DFT results

Crystal; Symmetry; System; Functional; Remark; Result
amorphous-phase Ta48Si12N40; -; melt-quenched; PBEsol; a learned potential made the glass; "shortest distance from Si to the nearest Si 2.22 Å; shortest distance from Si to the nearest N 1.77 Å; shortest distance from Si to the nearest Ta 2.42 Å; shortest distance from N to the nearest N 2.31 Å; shortest distance from N to the nearest Ta 1.92 Å; shortest distance from Ta to the nearest Ta 2.66 Å"
iridium monosilicide; Pnma, no. 62; randomly placed Si vacancies, 3.0 per 100 lattice sites, or 6% of the Si sites; PBEsol; a cell changed shape, which a film might not allow; "shortest distance from Si to the nearest Si 2.54 Å; shortest distance from Si to the nearest Ir 2.31 Å; shortest distance from Ir to the nearest Ir 2.79 Å"
rhodium monosilicide; Pnma, no. 62; randomly placed Si vacancies, 3.0 per 100 lattice sites, or 6% of the Si sites; PBEsol; -; "shortest distance from Si to the nearest Si 2.55 Å; shortest distance from Si to the nearest Rh 2.34 Å; shortest distance from Rh to the nearest Rh 2.82 Å"
amorphous-phase Ir65Si35; -; melt-quenched; PBEsol; "not fully relaxed; a learned potential made the glass"; "shortest distance from Si to the nearest Si 2.52 Å; shortest distance from Si to the nearest Ir 2.28 Å; shortest distance from Ir to the nearest Ir 2.54 Å"
iridium; Fm-3m, no. 225; randomly placed Si atoms on Ir sites, 2.9 per 100 lattice sites; PBEsol; -; "shortest distance from Si to the nearest Si 2.93 Å; shortest distance from Si to the nearest Ir 2.47 Å; shortest distance from Ir to the nearest Ir 2.62 Å"
Pt2Si; I4/mmm; randomly placed Si atoms on Pt sites, 6.1 per 100 lattice sites, or 9% of the Pt sites; PBEsol; "even the perfect host changes shape in PBEsol, so it may not keep this structure; many defects may have changed form on relaxing; a cell changed shape, which a film might not allow"; "shortest distance from Si to the nearest Si 2.33 Å; shortest distance from Si to the nearest Pt 2.35 Å; shortest distance from Pt to the nearest Pt 2.73 Å"
amorphous-phase YSi; -; melt-quenched; PBEsol; a learned potential made the glass; "shortest distance from Si to the nearest Si 2.26 Å; shortest distance from Si to the nearest Y 2.65 Å; shortest distance from Y to the nearest Y 3.00 Å"
ZrN; Fm-3m; randomly placed Si atoms on Zr sites, 2.9 per 100 lattice sites, or 6% of the Zr sites; PBEsol; -; "shortest distance from Si to the nearest Si 2.85 Å; shortest distance from Si to the nearest Zr 2.97 Å; shortest distance from Si to the nearest N 1.80 Å; shortest distance from Zr to the nearest Zr 3.14 Å; shortest distance from Zr to the nearest N 2.21 Å; shortest distance from N to the nearest N 2.77 Å"